First-principles data

a-SiN:H ([H] = 20 at.%, cell composition Si44N62H26), reaction Si-N + HF → Si-F + H-N of one molecule with one Si-N bond, precursor complex for attack at the Si of one SiN4 unit, on a typical 1.76 Å bond whose leaving N is shared by 3 Si at 120° and 122° to it / r2SCAN+rVV10 (remark: the glass is a bond-switching model) / q_Bader(attacked Si) 3.08 e / net atomic charge of the leaving N from Bader analysis -2.29 e / q_Bader(F of the molecule) -0.80 e / Bader charge of the transferred hydrogen 0.69 e
Nd-doped zinc-blende GaN (8.33% of cations replaced), fully relaxed, single Ga44Nd4N48 SQS / DFT (LDA) (remark: not checked against measurements; sensitive to the k-mesh or electronic state) / ΔE relative to wurtzite 17.9 meV per formula unit
reaction Ta(N(CH3)2)4(NH)* → Ta(HN(CH3)2)(N(CH3)2)3N* on N-terminated ε-TaN(10-11) / r2SCAN+rVV10//rev-vdW-DF2 (remark: this method puts whole depositions too far uphill) / surface reaction energy ΔE, each adsorbate in its own cell -0.26 eV
low-density amorphous InGaZnO4 (5.24 g/cm³), 24 Ga atoms, non-defective cell, melt-quench realization 7 / HSE06 on r2SCAN geometries (remark: such values missed their lab check; a learned potential made the glass) / site-averaged absolute value of C_Q for ⁷¹Ga (all Ga sites) 18.2 MHz / mean gallium-71 quadrupolar coupling magnitude C_Q for the 22 atoms with 4 oxygen nearest neighbours 18.3 MHz
HfO2:Si (6.25 cat%) in the monoclinic P21/c phase, in-plane lattice fixed to the polar phase's (001) plane at +3% biaxial strain, most stable orientation of this phase, one Hf30Si2O64 special quasirandom structure / r2SCAN+rVV10 / volume per cation site 34.77 Å³ / mean in-plane stress (tensile positive) 5.4 GPa
non-crystalline TiO2 with 4.1 surface OH groups per square nanometer, dichlorobis(cyclopentadienyl)hafnium adsorbed, slab cell with a surface area of 1.46 nm² / r2SCAN+rVV10 (remark: one patch of a glass that a learned potential made) / shortest Hf–O distance between the molecule and the surface (Hf in the molecule, O in the surface) 2.14 Å / shortest Cl–Ti distance between the molecule and the surface (Cl in the molecule, Ti in the surface) 2.54 Å / shortest Cl–H distance between the molecule and the surface (Cl in the molecule, H in the surface) 2.23 Å / maximum fractional increase in the molecule's Hf-Cl bond length upon adsorption 13 % / net Bader charge of the adsorbed molecule 0.08 e
layered hexagonal (held flat) Al0.75Sc0.25N with La on 16.7% of the cation sites, clamped to the wurtzite phase's (0001) plane at +1% biaxial strain, one quasi-random Al28Sc12La8N48 cell / r2SCAN+rVV10 (remark: not checked against measurements) / energy relative to the wurtzite film 264.6 meV per formula unit
nonpolar Pbcn phase of HfO2 with 12.5% of the cations replaced by Al, 6.25% by Ti and 3.12% of the O atoms removed for charge neutrality, fully relaxed, single Hf26Al4Ti2O62 SQS / DFT (r2SCAN) (remark: not checked against measurements; the polar phase is strongly distorted) / ΔE relative to the polar Pca2_1 phase -17.2 meV per formula unit
SiOCH, modeled as methylated amorphous SiO2 with 2.8 Si-CH3 and 1.4 OH per nm², reaction O-H* + Hf(MeCp)2Me(OMe) → O-Hf(MeCp)2Me* + MeOH (Hf(MeCp)2Me(OMe) = methoxo(methyl)bis(methylcyclopentadienyl)hafnium), slab cell with a surface area of 1.45 nm² / r2SCAN+rVV10 (remark: one patch of a glass that a learned potential made; the slab may have a lower form) / H–O separation at the saddle point for the bond that forms 1.13 Å / Hf–O separation at the saddle point for the bond that forms 2.64 Å / d_TS(O–H) of the bond cleaved in the reaction 1.26 Å / d_TS(Hf–O) of the bond cleaved in the reaction 2.14 Å / lower bound on the saddle-point imaginary frequency 180 cm^-1 / ZPE correction to the transition-state energy, relative to the separated reactants 0.02 eV
gaseous CHClI⁻, singlet, anion of: chloroiodomethyl radical / ωB97X-D3(BJ) / E_ZPE 0.390 eV
2H-molybdenum ditelluride (P63/mmc, No. 194), zirconium on the molybdenum site / DD-RSH-CAM (remark: less sure for a partly filled d or f shell) / ε(−1/0) − E_v 0.30 eV / E_c − ε(−1/0) 0.84 eV / ε(−2/−1) − E_v 0.62 eV / E_c − ε(−2/−1) 0.52 eV
α-alumina, arsenic on the oxygen site, net charge +5, off-centre As in the optimised geometry, akin to an interstitial with an adjacent vacancy / DFT (r2SCAN) / length of each of the 2 shortest As–O contacts, counting neighbors of As and of its unrelaxed position 1.71 Å / As–O bond-stretching force constant k (2 closest O among the neighbours of As and of its original site) 27.3 eV/Å² / length of each of the 2 shortest As–Al contacts, counting neighbors of As and of its unrelaxed position 2.85 Å / As–Al bond-stretching force constant k (2 closest Al among the neighbours of As and of its original site) 2.8 eV/Å² / interatomic distance between As and the 3rd through 4th nearest of the aluminum atoms neighboring it or its unrelaxed position 2.91 Å / stretching constant k(As–Al) for the 3rd–4th nearest Al among atoms neighboring As or its starting site 4.3 eV/Å²
P21/c monoclinic phase of ZrO2 with Ga dopants on 3.12% of cation sites and Ta co-dopants on 3.12%, fully relaxed, single Zr30GaTaO64 SQS / r2SCAN+rVV10 / cell angle beta 99.0 deg / volume per cation site 34.83 Å³
step in which adsorbed RhH(PF3)4 and adsorbed H react to give adsorbed Rh(PF3)4 and adsorbed H2 on Al/Rh-terminated RhAl(110) / harmonic transition-state theory on optB88-vdW//rev-vdW-DF2 (remark: the same calculation in rev-vdW-DF2 missed its lab check on barriers; the barrier may be too low, as DFT didn't follow the whole path) / log10 of the site-normalized forward rate constant in s⁻¹ at unit coverages, 200 °C 6.9 / log10 of the site-normalized forward rate constant in s⁻¹ at unit coverages, 300 °C 8.1 / log10 of the site-normalized forward rate constant in s⁻¹ at unit coverages, 400 °C 8.9 / log10 of the backward rate constant in site⁻¹ s⁻¹ at 300 °C and unit coverages 1.7
monolayer phosphorene (free-standing) containing Ge_P / hybrid DFT (HSE06) (remark: depends on the cell's size; such values missed their lab check) / ε(0/+1) − E_v -0.26 eV / E_c − ε(0/+1) 1.86 eV / vacuum-referenced (+1/0) charge transition level -5.72 eV
gas-phase reaction Ru(chd)(CO)2 + HOSiH2OSiH2OH → RuH(OSiH2OSiH2OH)(chd)(CO)2, second reactant: a molecular model of a pair of neighbouring silanols; surface modeled: silica; chd: 1,3-cyclohexadiene / transition-state theory with Eckart tunneling on PBE0-D3(BJ)//ωB97X-D3(BJ) (remark: not checked against measurements; a proton relay through the neighboring OH wasn't searched, and can be far lower) / log10 of the bimolecular rate constant in cm³/(molecule·s) at 100 °C (high-pressure limit) -26.4 / log10 of the bimolecular rate constant in cm³/(molecule·s) at 200 °C (high-pressure limit) -24.4 / log10 of the bimolecular rate constant in cm³/(molecule·s) at 300 °C (high-pressure limit) -23.1 / log10 of the bimolecular rate constant in cm³/(molecule·s) at 400 °C (high-pressure limit) -22.1
m-hafnium oxide, hydrogen-nitrogen pair (H_i–N_O), charge +1, spin 1/2, on the O site with 3 Hf at a mean 2.08 Å, about C1 symmetry, nucleus: Hf with 6 O at 2.03 to 2.21 Å and 1 N at 2.50 Å, 2.5 Å from the atom with the most spin / DD-PBE0 on HSE06 geometries (remark: this charge is never the stable one; the isotropic part lacks core polarization) / isotropic hyperfine coupling constant of ¹⁷⁷Hf 4.69 MHz / ¹⁷⁷Hf anisotropic hyperfine parameter b (A∥ = a + 2b) 5.91 MHz
Ta (tantalum) (Im-3m, No. 229), free-standing 1.16 nm thick (100) film, 7 ML thick / DFT (r2SCAN) (remark: not checked against measurements) / energy per atom relative to the bulk crystal at 0 K 0.523 eV per atom / effective surface energy γ_eff at 0 K (excess energy per nominal area) 2.68 J/m^2
flat, adsorbate-free fcc Ir(221) surface, primitive 2D unit cell of the surface / LAK + Boltzmann transport (remark: the same calculation in r2SCAN missed its lab check) / diffuse scattering fraction 1 - p (0 for specular scattering) 0.737 / resistivity increase due to surface scattering times film thickness, per surface, for thick films, averaged over the direction of current flow 4.81 μΩ cm nm / (ρ_film − ρ_0)·t/2 for a thick film with two identical surfaces, j ∥ [1-10] 3.54 μΩ cm nm / (ρ_film − ρ_0)·t/2 for a thick film with two identical surfaces, j ∥ [11-4] 6.09 μΩ cm nm / degree of diffuse electron scattering 1 - p without relaxation (0 when purely specular) 0.714 / slope of film resistivity versus inverse thickness per surface, thick-film limit, if surface scattering were fully diffuse 6.53 μΩ cm nm
the asymmetric 67° grain boundary (-1 3 -1)/(-2 0 1) in C54 TiSi2, with a the shortest axis and c the longest / DFT (r2SCAN) / largest Voronoi-vertex distance to the nearest nucleus 1.96 Å
reactant complex of the gas-phase oxidative addition Ir(C2H4)(acac) + H2O → IrH(C2H4)(acac)(OH), singlet; acac: acetylacetonate / ωB97X-D3(BJ) / ΔS with respect to the free reactants at 298 K and 1 bar -143.9 J/(mol K) / Hirshfeld charge of the first reactant fragment -0.24 e
Si_ad on Nb/Si-terminated C40-NbSi2(11-20), most stable bulk-truncated termination / PBEsol + transition-state theory with r2SCAN vibrations (remark: the same calculation in r2SCAN missed its lab check on pure metals' adatoms; this ideal face wouldn't be stable in equilibrium) / lg D_defect (D in cm²/s, 300 °C, ⊥ [001]) -11.2
otherwise H-terminated Si(110), band of the antisymmetric stretch of H bonded to two Si (one mode per cell) at the reacting site after the step SiH2Cl* → SiH* + HCl(g) (at two bonded surface atoms (Ge-SiH2Cl and Ge-H)), A_cell = 1.3 nm² / DFT-PBEsol (remark: not checked against measurements; the product may have lower forms; rough, from few k-points) / per-cell infrared absorption intensity summed over x and y in the surface plane 2200 km/mol
Ga-Zn-O in the amorphous phase (Ga:Zn at. ratio 1:1), Zn atom (neighbours O at 1.95, 2.00, 2.06 and 2.23 Å; nearest metal Zn at 2.73 Å; 1.96 Å from the defect) at an O vacancy (charge +1; the missing O was bonded to 1 Ga and 2 Zn; nearest metals Zn at 1.6 Å, Zn at 2.0 Å, Ga at 2.8 Å, Ga at 3.2 Å and Ga at 3.4 Å) / DFT (r2SCAN) (remark: a learned potential made the glass; this form is never the stable one in HSE06) / integrated s spin density within the atom's PAW sphere 0.025 electrons / n_p↑ − n_p↓ within the atomic PAW sphere 0.030 electrons / d-projected spin population within the atomic PAW sphere 0.015 electrons